PtZnSi [Pnma]; r2SCAN; density: 10.84 g/cm³; cohesive energy: 4.24 eV/atom; states at Fermi level: 0.331 per eV per atom
Na2Sr2Ti4VSi2O20P [No. 7]; r2SCAN; density: 3.27 g/cm³; energy above competing phases: 52 meV/atom; cohesive energy: 6.11 eV/atom
Al2InLu [No. 123]; r2SCAN; density: 7.21 g/cm³; cohesive energy: 3.86 eV/atom; states at Fermi level: 0.325 per eV per atom
PbBaK2 [No. 194]; r²SCAN+rVV10; density: 3.72 g/cm³; energy above competing phases: 81 meV/atom; cohesive energy: 2.10 eV/atom; states at Fermi level: 0.25 per eV per atom
FrHBr2 [C2/m]; r2SCAN; density: 4.67 g/cm³; energy above competing phases: -22 meV/atom
rhombohedral Cr2Se3; r²SCAN+rVV10; density: 5.63 g/cm³; energy above competing phases: -25 meV/atom; cohesive energy: 3.95 eV/atom; states at Fermi level: 0.03 per eV per atom; vs experiment: Cr2Se3 (M (monoclinic, I2/m), C2/m): density = 5.8 g/cm³; Cr2Se3 (phase not stated): cohesive energy = 3.47 eV per atom (heats of formation)
HfCsIO6 [No. 74]; r²SCAN+rVV10; density: 6.25 g/cm³; energy above competing phases: 50 meV/atom; cohesive energy: 4.74 eV/atom
ScHgCsI6 [No. 216]; r²SCAN+rVV10; density: 4.70 g/cm³; energy above competing phases: 174 meV/atom; cohesive energy: 2.60 eV/atom